ordered Cs₀.₅Rb₁.₅K₀.₅Na₀.₅As (P3m1, no. 156)
functional: PET-OMat-S (machine-learned potential)
GH: 4.16 GPa
Hill Young's modulus EH: 11.13 GPa
maximum phonon frequency at Γ (simulation cell): 137.2 cm⁻¹
enthalpy of mixing ΔH_mix from the P6̄m2 end members Rb₄KNaAs₂ and Cs₄KNaAs₂: 2.490 meV per atom
νH: 0.338
longitudinal wave speed cL in a polycrystal: 2.368 km s⁻¹

Ga₂Ni₃Sc (P6₃/mmc, no. 194)
functional: MACE-MPA-0 (machine-learned potential)
GH: 56.99 GPa
Hill Young's modulus EH: 149.0 GPa
C11: 225.8 GPa
C12: 106.1 GPa
C13: 81.05 GPa
C33: 182.7 GPa

NiCo₂Fe₆Mn₆ (Cm, no. 8)
functional: MEAM (force field)
GH: 50.45 GPa
Hill Young's modulus EH: 137.2 GPa
maximum phonon frequency at Γ (simulation cell): 260.7 cm⁻¹
enthalpy of mixing ΔH_mix from the R3m end members Mn₂Fe₂Ni and Mn₂Fe₂Co: -0.169 meV per atom
νH: 0.360
longitudinal wave speed cL in a polycrystal: 5.421 km s⁻¹

Au₂IrMg₃ (P4/mmm, no. 123)
functional: PET-OMat-S (machine-learned potential)
GH: 42.86 GPa
Hill Young's modulus EH: 111.6 GPa
C11: 140.5 GPa
C12: 73.21 GPa
C13: 77.39 GPa
C33: 113.2 GPa

FeLaBa₂O₆ (Fm3̄m, no. 225)
functional: DFT (r2SCAN)
remark: not the ground state
GH: 58.57 GPa
Hill Young's modulus EH: 153.6 GPa
C11: 255.1 GPa
C12: 76.32 GPa
C44: 43.84 GPa
highest spin moment of any atom: 2.655 Bohr magnetons

Pb₂CrHf₆ (P6̄2m, no. 189)
functional: PET-OMat-S (machine-learned potential)
GH: 42.70 GPa
Hill Young's modulus EH: 111.8 GPa
C11: 140.3 GPa
C12: 70.29 GPa
C13: 82.47 GPa
C33: 128.1 GPa

ordered Cs₀.₅Rb₀.₅BrF (Cmcm, no. 63)
functional: DFT (r2SCAN)
GH: 7.85 GPa
Hill Young's modulus EH: 20.93 GPa
enthalpy of mixing ΔH_mix from the I4/mmm end members RbBrF and CsBrF: 7.828 meV per atom
νH: 0.334
longitudinal wave speed cL in a polycrystal: 2.813 km s⁻¹
polycrystalline transverse sound velocity: 1.405 km s⁻¹

Ni₂Co₂Ru (C2/m, no. 12)
functional: SevenNet-l3i5 (machine-learned potential)
GH: 90.53 GPa
Hill Young's modulus EH: 240.7 GPa
νH: 0.329
longitudinal wave speed cL in a polycrystal: 6.014 km s⁻¹
polycrystalline transverse sound velocity: 3.034 km s⁻¹
θD^el: 450.6 K

ordered Mg₀.₅Hg₀.₅Te (C2/c, no. 15)
functional: DFT-PBEsol
GH: 10.67 GPa
Hill Young's modulus EH: 27.03 GPa
νH: 0.267

ZnCo₄Hf₅ (P4/mmm, no. 123)
functional: DFT (r2SCAN)
remark: doubtful
GH: 78.60 GPa
Hill Young's modulus EH: 199.6 GPa
C11: 247.0 GPa
C12: 90.63 GPa
C13: 100.2 GPa
C33: 224.4 GPa

Ni₂MnO₄ (Fd3̄m, no. 227)
functional: PET-OMat-S (machine-learned potential)
GH: 14.95 GPa
Hill Young's modulus EH: 43.39 GPa
C11: 160.9 GPa
C12: 143.1 GPa
C44: 21.15 GPa
maximum phonon frequency at Γ (simulation cell): 472.2 cm⁻¹

WMnBaO₆ (P312, no. 149)
functional: SevenNet-l3i5 (machine-learned potential)
GH: 36.74 GPa
Hill Young's modulus EH: 96.42 GPa
C11: 172.0 GPa
C12: 80.41 GPa
C13: 46.11 GPa
C33: 111.9 GPa